Calculated properties

Crystal; System; Functional; Remark; Initial-state O 1s core-level binding energy shift relative to the O average in the defect-free film [eV]; Initial-state O 1s core-level binding energy shift relative to the same atom in the defect-free structure [eV]
a-InGaZnO₄ obtained at a quenching rate of 270 K ps⁻¹; "O atom (bonded to 2 In and 2 Zn; 2.82 Å from the defect) at an O vacancy (charge +2; the missing O was bonded to 2 In and 1 Zn; nearest metals Zn at 2.0 Å, In at 2.0 Å, In at 2.6 Å, Ga at 3.1 Å and Ga at 3.2 Å)"; DFT-r2SCAN; "not checked against measurements; a learned potential made the glass; without the cell's charged background, about 0.2 eV higher per unit of positive charge; with the core hole its sign may differ"; 0.02; 0.56